Simulation summary

Compound; System; Theory; Remark; Result
α-cristobalite SiO2(101) with 4.9 single silanols per nm²; "C atom (in C2H9N2Si; bonded to 3 H and N; one of 2 alike) of the adsorbed product of the step O-SiH(NMe2)2* + NH3 → O-SiH(NH2)(NMe2)* + HNMe2 (earlier: SiH(NMe2)3 binds at O-H and loses NMe2 as HNMe2), coverage 0.61 per nm²"; HSE06 ΔSCF on r²SCAN+rVV10 geometries; "not checked against measurements; the product may have lower forms"; core-level C 1s binding-energy shift (relative to C bonded to 3 H and N in gaseous SiH(NMe2)3) 0.02 eV
bare (101̄0) face of AlN; "C atom (in C2H6N; bonded to 3 H and N; C-N 1.44 Å) of the adsorbed product of the step Hf(NMe2)4 → Hf(NMe2)3* + NMe2*, adsorbed at a surface density of 1.08 × 10¹⁴ per cm²"; r²SCAN ΔSCF on r²SCAN+rVV10 geometries; "not checked against measurements; the product may have lower forms"; "core-level C 1s binding-energy shift (relative to C bonded to 3 H and N in gaseous Hf(NMe2)4, a mean over 8 such atoms) -0.47 eV; initial-state part of the C 1s shift (relative to C bonded to 3 H and N in gaseous Hf(NMe2)4, a mean over 8 such atoms) 0.98 eV; final-state (screening) part of the C 1s shift (relative to C bonded to 3 H and N in gaseous Hf(NMe2)4, a mean over 8 such atoms) -1.45 eV"
SiO₂ on polar 4H-SiC surfaces; "C atom (bonded to 1 H at 1.10 Å and 3 Si at 1.86 to 1.87 Å; bonded to the added H; 1.0 Å into the 4H-SiC from the interface at the Si face (0001) of 4H-SiC) at a Si vacancy with added 3 H (charge 0; spin moment 1 μB; 3.1 Å into the 4H-SiC from the interface at the Si face (0001) of 4H-SiC) in a stack"; PBEsol ΔSCF on HSE06 geometries; "atoms' shifts narrowly missed their lab check; one small model of the interface; the mean of any spin-split line"; core-level C 1s binding-energy shift (relative to the mean line inside the 4H-SiC without the defect) 0.31 eV
non-crystalline HfO₂ carrying 6.7 OH per nm² of surface; "C atom (in C12H33HfN4; bonded to 2 H, N and C; C-N 1.48 Å, C-C 1.51 Å) of reacted Hf(NEtMe)4 (turned into C12H33HfN4 (with H from the slab, on O)), adsorbed at a surface density of 0.42 × 10¹⁴ per cm²"; HSE06 ΔSCF on r²SCAN+rVV10 geometries; "not checked against measurements; one small patch, and a learned potential made the glass; other products may be lower"; core-level C 1s binding-energy shift (relative to C bonded to 2 H, N and C in gaseous Hf(NEtMe)4) -0.40 eV
clean (1̄11)-oriented monoclinic ZrO₂ surface; C atom (bonded to 2 H, C and Zn, and to Zr of the surface) of intact adsorbed ZnEt2, adsorbed at a surface density of 0.75 × 10¹⁴ per cm²; r²SCAN ΔSCF on r²SCAN+rVV10 geometries; not checked against measurements; "core-level C 1s binding-energy shift (relative to C bonded to 2 H, C and Zn in gaseous ZnEt2) -0.93 eV; initial-state part of the C 1s shift (relative to C bonded to 2 H, C and Zn in gaseous ZnEt2) 0.38 eV; final-state (screening) part of the C 1s shift (relative to C bonded to 2 H, C and Zn in gaseous ZnEt2) -1.31 eV"
clean Ru(0001) surface; C atom (bonded to H and 2 C) of intact adsorbed Pt(MeCp)Me3, adsorbed at a surface density of 0.99 × 10¹⁴ per cm²; RPBE ΔSCF on r²SCAN+rVV10 geometries; "not checked against measurements; partly dissociated, with a bond stretched by over 18%; at best metastable, as a reacted form is lower"; core-level C 1s binding-energy shift (relative to C bonded to H, 2 C and Pt in gaseous Pt(MeCp)Me3, 1.43, 1.43 and 2.33 Å from its heavy neighbours, after adding the adsorbate-free surface's work function) -1.49 eV
clean Ir(111) surface; C atom (bonded to H and 2 C) of intact adsorbed Ir(acac)3, adsorbed at a surface density of 0.63 × 10¹⁴ per cm²; PBEsol ΔSCF on r²SCAN+rVV10 geometries; "not checked against measurements; a charge-transfer final state, so the main line may lie higher"; core-level C 1s binding-energy shift (relative to C bonded to H and 2 C in gaseous Ir(acac)3, after adding the adsorbate-free surface's work function) 0.72 eV
hydroxylated β-Ga2O3(010), with 5.8 terminal OH and 5.8 bridging OH per nm²; "C atom (in C5H7O2; bonded to 3 H and C; 2.8 Å above the adsorbate-free surface's top heavy atom) of reacted acetylacetone (enol) (split into C5H7O2 (on Ga) and H (on O)), coverage 0.73 per nm²"; PBEsol ΔSCF on r²SCAN+rVV10 geometries; "not checked against measurements; other products may be lower"; core-level C 1s binding-energy shift (relative to C bonded to 3 H and C in gaseous Hacac, 1.49 Å from its heavy neighbour) -0.63 eV